Simulation summary

| Formula | Symmetry | System | Functional | Result |
|---|---|---|---|---|
| SrGa4O7 | C2/c | +0.8% [001] uniaxial strain | HSE06 hybrid DFT | computed minimum direct band gap 4.366 eV; E_strained − E_unstrained 0.426 meV per atom; uniaxial stress (tension positive) 1.183 GPa |
| ZnHgSe2 | Cm | -1% uniaxial strain along [001] | HSE06 hybrid DFT | computed minimum direct band gap 0.953 eV |
| HgTl2PbCl4 | C2/m | - | GW (G0W0 from HSE06) | computed minimum direct band gap 4.039 eV |
| Cd4ZnS4Se | R3m | (0001)-plane biaxial strain: +2.4% | HSE06 hybrid DFT | computed minimum direct band gap 1.980 eV |
| Cs3KAg2P2 | Pm | - | DSH+SOC | computed minimum direct band gap 2.045 eV |
| LaInF6 | Fm-3m | +2% biaxial strain in the (001) plane, other dimensions held | r2SCAN meta-GGA | computed minimum direct band gap 6.683 eV |
| Cs2Cd2F4BrCl | I4mm | same cell size and shape as Rb2Cd2F4BrCl | HSE06 hybrid DFT | computed minimum direct band gap 4.612 eV |
| MgPdO3 | R-3 | - | HSE06 hybrid DFT | computed minimum direct band gap 3.546 eV |
| Bi3SbO2Te4 | Cm | - | DFT-LDA | computed minimum direct band gap 0.809 eV |
| Cu2Al2S3Te | C2 | (100)-plane biaxial strain: +0.75% | DSH | computed minimum direct band gap 2.913 eV |
| wolframite-type indium tantalate | - | (001)-plane biaxial strain: -1% | vdW-DF3-opt1 | computed minimum direct band gap 3.828 eV |
| InSb2O4Br | P4/mmm | - | HSE06 hybrid DFT | computed minimum direct band gap 2.586 eV; m_h* (harmonic average over directions) 0.720 m₀; Hill-averaged shear modulus G_H 40.76 GPa; VRH Young's modulus 105.1 GPa; C11 184.9 GPa; C12 121.2 GPa |